First-principles data

dibarium titanate in P21/c, In_Ti center, 1/4 substitution by LDA+U -> theoretical largest eigenvalue gap in the neighborhood of the Fermi level 2.930 eV, theoretical HOMO-LUMO gap 0.460 eV
RbLiTeCl6 in P312, neutral Li interstitial, 27-atom cell by HSE06 (remark: doubtful: the run may have ended in a false, metastable or unconverged electronic or spin state) -> theoretical largest eigenvalue gap in the neighborhood of the Fermi level 2.996 eV, highest spin moment of any atom 0.191 μ_B
As2Mg2Zn in P3m1 by DD-RSH-CAM -> theoretical largest eigenvalue gap in the neighborhood of the Fermi level 1.057 eV, theoretical HOMO-LUMO gap 1.057 eV
LaOPZn in R-3m by RS-DDH -> theoretical largest eigenvalue gap in the neighborhood of the Fermi level 2.002 eV, theoretical HOMO-LUMO gap 2.002 eV [expt.: LaOPZn (phase not stated): optical gap = 1.7 eV (direct allowed; weak absorption tail below 3 eV, assigned with bulk data and calculations, optical absorption)]
Ga3Ge2O14Pb3Sb in P321 by HSE06 -> theoretical largest eigenvalue gap in the neighborhood of the Fermi level 3.888 eV, theoretical HOMO-LUMO gap 3.888 eV
BiGa2O8Sb in Cmmm, Ga_Bi^× center, calculated in a cell of 48 atoms by r²SCAN+D4 -> theoretical largest eigenvalue gap in the neighborhood of the Fermi level 0.874 eV, theoretical HOMO-LUMO gap 0.065 eV
Mg5O6V in C2/m, Va_Mg^× center (site 1 of 3), calculated in a cell of 36 atoms by HSE06 -> theoretical largest eigenvalue gap in the neighborhood of the Fermi level 1.539 eV, theoretical HOMO-LUMO gap 0.097 eV, total magnetization of the cell 7 μ_B, highest spin moment of any atom 2.027 μ_B
α-cristobalite SiO2 in P41212, Cd substituting for Si, 1 in 8 by r2SCAN -> theoretical largest eigenvalue gap in the neighborhood of the Fermi level 4.810 eV, theoretical HOMO-LUMO gap 0.386 eV [expt.: undoped SiO2 (phase not stated): band gap = 9.0 eV (300 K)]
Ag2B2MnO6 in R-3, Al substituting for B, 1 in 8 by HSE06 -> theoretical largest eigenvalue gap in the neighborhood of the Fermi level 2.248 eV, theoretical HOMO-LUMO gap 2.248 eV, total magnetization of the cell 12 μ_B, highest spin moment of any atom 3.068 μ_B
ordered MgSn0.5Si0.5N2 in P21, Va_Mg^× center (site 2 of 2), calculated in a cell of 32 atoms by revTPSS -> theoretical largest eigenvalue gap in the neighborhood of the Fermi level 1.422 eV, theoretical HOMO-LUMO gap 0.236 eV
Cl4FePd in I-4, Va_Cl^× center, calculated in a cell of 24 atoms by HSE06 (remark: doubtful: the result may owe much to the strain of another method's geometry) -> theoretical largest eigenvalue gap in the neighborhood of the Fermi level 0.984 eV, theoretical HOMO-LUMO gap 0.984 eV
6H-carborundum by TASK -> theoretical largest eigenvalue gap in the neighborhood of the Fermi level 2.701 eV, theoretical HOMO-LUMO gap 2.701 eV [expt.: band gap = 3.05 eV (6H, approximate)]
MnO7Si2Sr2 in P-421m by EV93 -> theoretical largest eigenvalue gap in the neighborhood of the Fermi level 2.525 eV, theoretical HOMO-LUMO gap 2.525 eV
La4O12Zr3 in R-3, N_O center (4-fold site), 1/24 substitution by HSE06 -> theoretical largest eigenvalue gap in the neighborhood of the Fermi level 2.170 eV, theoretical HOMO-LUMO gap 2.099 eV, total magnetization of the cell 1 μ_B, highest spin moment of any atom 0.714 μ_B
PoRa in Fm-3m by HSEsol -> theoretical largest eigenvalue gap in the neighborhood of the Fermi level 2.041 eV, theoretical HOMO-LUMO gap 2.041 eV
AlN4Sc2Y in R-3m by HSE06 -> theoretical largest eigenvalue gap in the neighborhood of the Fermi level 1.149 eV, theoretical HOMO-LUMO gap 1.149 eV